* Bi2S6O21 in P-1: r2SCAN shifted to the HSE06 gap+SOC n at 589 nm along the indicatrix axis 44° from the crystallographic c axis 1.79, principal refractive index at 589 nm (37° from a) 1.80, refractive index at 589 nm nearly normal to the ac plane 1.83
* Co-Pt-In compound CoPt9In2 in P4/mmm: r2SCAN meta-GGA computed band-gap energy (incl. SOC) 0.00 eV
* Mg2CaAsP in P3m1: r2SCAN meta-GGA me* 0.42 m0
* C12H28N4O2P2 in P-1: r2SCAN+rVV10 bulk modulus divided by modulus of rigidity 1.73, longitudinal wave velocity 3.81 km s⁻¹, sound velocity vT (shear mode) 2.18 km s⁻¹, mean sound speed 2.42 km s⁻¹, Debye temperature 353 K, minimal lattice thermal conductivity (k_min) 1.1 W/(m K)
* potassium protactinium sulfide (K2PaS3) in C2/m: HSE06 hybrid DFT computed E_gap 2.38 eV
* barium tin phosphide (BaSn2P2) in P42mc, Mössbauer hyperfine parameters of 119Sn: r2SCAN+rVV10 mean IS (vs. CaSnO3 or SnO2) 1.84 mm/s
* uranium molybdenum oxide (UMoO4) in Cmmm: r2SCAN+U valence band effective density of states Nv at 300 K 3.1e+19 per cm³, energy offset ΔE to the next same-spin valence band 0.74 eV, energy offset to the valence-band maximum of the other spin channel 1.72 eV
* V-W-Rh compound V4WRh in C2/m: r2SCAN meta-GGA vanadium 3d density of states at the Fermi energy per eV per vanadium atom 0.63, tungsten 5d density of states at the Fermi energy per eV per tungsten atom 0.23, rhodium 4d density of states at the Fermi energy per eV per rhodium atom 0.30
* Mo4InGaC2 in P-6m2: r2SCAN meta-GGA shear modulus G 92.4 GPa, Young modulus 239 GPa, Poisson's ratio ν 0.29, crystal density 8.83 g/cc, hydrostatic bulk modulus 192 GPa, universal anisotropy index (5G_V/GR + KV/KR − 6) 0.27
* BiScTaO6 in P42nm: r2SCAN meta-GGA V/N 12.9 Å³/atom
* Sr-La-Pt compound SrLaPt2 in P4/mmm: r2SCAN meta-GGA ε2 at 3 eV excluding the intraband (Drude) term 11, ε2 at 5 eV excluding the intraband (Drude) term 7.5
* Nb-Mo-Fe compound Nb3Mo2Fe in Cmmm: r2SCAN meta-GGA shear modulus G 68.7 GPa, Young modulus 185 GPa, Poisson's ratio ν 0.35, crystal density 9.04 g/cc, hydrostatic bulk modulus 199 GPa, universal anisotropy index (5G_V/GR + KV/KR − 6) 0.76
* ordered Ba0.5Ca0.5RhN in P-4m2: r2SCAN meta-GGA ε2 at 3 eV excluding the intraband (Drude) term 7.5, ε2 at 5 eV excluding the intraband (Drude) term 3.4
* Sc-Ir-Sn compound ScIr2Sn2 in Pmmn: r2SCAN meta-GGA bulk elastic modulus 152 GPa
* NiTeSe3 in C2/m: r2SCAN meta-GGA DOS at EF 0.43 per eV per atom
* Sm-Cu-Sn compound SmCu2Sn2 in P4/nmm: r2SCAN meta-GGA L* (CIELAB colour) 79, CIE 1976 a* coordinate -2, CIE 1976 b* coordinate 1, chroma C* 2
* rubidium cerium thorium sulfide (Rb4Ce3ThS8) in R-3m: r2SCAN+rVV10 E_f -2.08 eV/atom
* Mg2Ag5Zn2 in P-6m2: r2SCAN meta-GGA E_f -0.10 eV/atom
* Ba2MnTe3 in Cmcm: r2SCAN+rVV10 (remark: elastically unstable) C11 57.3 GPa, C12 22.2 GPa, C13 10.2 GPa, C22 32.3 GPa, C23 15.3 GPa, C33 37.6 GPa
* wurtzite-stannite SnHgAg2S4: r2SCAN+SOC valence-band spin splitting Δv 7 meV, VB spin-splitting coefficient α 0.10 eV Å, conduction-band spin splitting 0.00 meV, conduction-band spin-splitting coefficient α 0.14 eV Å
* Ta-V-Pt compound Ta6VPt in Pm-3: r2SCAN meta-GGA net magnetic moment μ 0.00 Bohr magnetons per atom
* Sc6GeSi2S3 in C2/m: r2SCAN meta-GGA avg. Bader charge (Sc) 1.62 e, avg. Bader charge (Ge) -1.75 e, avg. Bader charge (Si) -1.79 e, avg. Bader charge (S) -1.47 e
* titanium tantalum nitride (Ti4TaN4) in I4/m: r2SCAN meta-GGA ε2 at 3 eV excluding the intraband (Drude) term 8.9, ε2 at 5 eV excluding the intraband (Drude) term 6.4
* Pu2K3SbTe6 in C2/m: r2SCAN+rVV10 b-axis hole mass mh,b 2.9 m0, hole effective mass mh* at 16° from [100] 3.6 m0, hole eff. mass (16° from ab-plane normal) 8.6 m0